Calculated properties

Formula	Symmetry	Case	Theory	Remark	Result
Ag2 S2 Se1 Si1 Te1 Zn1	No. 1	-	MACE-MPA-0 (machine-learned potential)	-	bulk modulus 47 GPa
Ag1 As1 Cl6 Rb2	No. 225	-	PBEsol	-	volume 27 Å³/atom
As1 Ti2	No. 189	-	BEEF-vdW	doubtful: the average over energy may be far from the value at the Fermi level itself, and can even change the other way	density of states within about 0.2 eV of the Fermi level 1.222 states/eV per atom
Mg2C	Fm-3m	-	BLYP	without LO-TO splitting	highest zone-center phonon frequency 373 cm-1
Al1 Ga2 Ni2	No. 164	under biaxial strain of -1% in the (0001) plane	r2SCAN	-	lattice constant a 3.974 Å; lattice constant c 4.856 Å; density 7.095 g/cm³; mean distance to the nearest neighbour 2.409 Å; shortest distance from Ga to its first shell of neighbours 2.427 Å; longest distance from Ga to its first shell of neighbours 2.875 Å
Ag1 Al1 S2	No. 156	under biaxial strain of +0.5% in the (10-10) plane	PET-OMAD-S (machine-learned potential)	-	energy relative to the unstrained cell 0.419 meV/atom; mean in-plane stress, positive in tension 0.798 GPa
Br2 Cd2 Cl4 K1 Rb1	No. 139	-	HSE06	-	formation energy -1.5 eV/atom
C2 Si3	No. 8	(001)-plane biaxial strain: +1.6%, cell clamped out of plane	PBEsol	-	density of states within about 0.2 eV of the Fermi level 0.159 states/eV per atom; energy relative to the unstrained cell 6.657 meV/atom; mean in-plane stress, positive in tension 5.483 GPa
Au1 In1 Te2	No. 1	under biaxial strain of -0.8% in the (001) plane	PBEsol	without LO-TO splitting	highest zone-center phonon frequency 182 cm-1
In1 Ni2 Ti3	No. 123	-	LDA	-	density of states within about 0.4 eV of the Fermi level 1.159 states/eV per atom
Cu4 Zn1 Zr1	No. 216	-	r2SCAN+rVV10	-	density of states within about 0.2 eV of the Fermi level 0.238 states/eV per atom
B2 La1 N2 Pt2 Y1	No. 99	-	PET-OMat-S (machine-learned potential)	-	elastic constant C44 78.20 GPa; Poisson's ratio (Hill average) 0.301; longitudinal speed of sound in a polycrystal 5.332 km/s; transverse speed of sound in a polycrystal 2.848 km/s; elastic Debye temperature 393.1 K
Br6 Li2 Rb1 Sb1	No. 148	under biaxial strain of +1.6% in the (0001) plane	PBEsol	without LO-TO splitting	highest zone-center phonon frequency 259 cm-1
BaRuPb2O6	R-3	on the lattice of CaRuPb2O6	OFR2	-	density of states within about 0.2 eV of the Fermi level 0.324 states/eV per atom; spin polarisation near the Fermi level 1.87 %; largest spin moment on one atom 0.962 μB
Al1 Cd1 N3 Si1	No. 4	-	SevenNet-0 (machine-learned potential)	-	volume 12 Å³/atom
MgZn2CdSTe3	Pm	-	rMGGAC	-	computed band gap 2.0 eV
Ag1 Pt2 Zn1	No. 123	under 6 GPa pressure	r2SCAN	-	density 15.91 g/cm³; mean distance to the nearest neighbour 2.659 Å; mean distance from the Pt site to its 12 nearest neighbours 2.754 Å
Ba1 Bi1 O6 Sb1	No. 149	-	HSE06	-	computed smallest direct gap 3.526 eV; shear modulus (Hill average) 38.41 GPa; Young's modulus (Hill average) 100.5 GPa; elastic constant C11 192.8 GPa; elastic constant C12 97.02 GPa; elastic constant C13 45.69 GPa
PbMg4SeTe4	I4/mmm	at 6 GPa	HISS+SOC	-	computed band gap 0.9 eV
MgRh2NiC	P4/mmm	-1.6% biaxial strain in the (110) plane	MACE-MPA-0 (machine-learned potential)	without LO-TO splitting	highest zone-center phonon frequency 479 cm-1
O6 V2 Zn1	No. 38	-	r2SCAN	-	formation energy -2.3 eV/atom
Cd2 Mn1 Se3	No. 186	-	PBEsol+DMFT	not the ground state	largest lasting moment of a d shell in the paramagnet 4.844 μB; largest instantaneous moment of a d shell 4.860 μB
La1 Rh1 Si1	No. 129	-	BLYP	-	density of states within about 0.2 eV of the Fermi level 0.986 states/eV per atom
Au1 B4 Ba2 Ir2 Rh1	No. 21	-	HSE06	-	lowest optical phonon at the zone centre (negative if imaginary) 71.47 cm⁻¹